r²SCAN+SOC run on Ca4GeS5 (I4), electrons finished: S at carrier concentration 1e+18 cm⁻³ and T = 300 K = -508 μV K⁻¹, S at carrier concentration 1e+19 cm⁻³ and T = 300 K = -313 μV K⁻¹, S at carrier concentration 1e+20 cm⁻³ and T = 300 K = -138 μV K⁻¹, S at carrier concentration 1e+21 cm⁻³ and T = 300 K = -29 μV K⁻¹
r²SCAN+rVV10 run on demicheleite-(Cl) (bismuth sulfochloride) (Pnma) (remark: without LO-TO splitting) finished: highest optical phonon frequency at Γ = 304 cm-1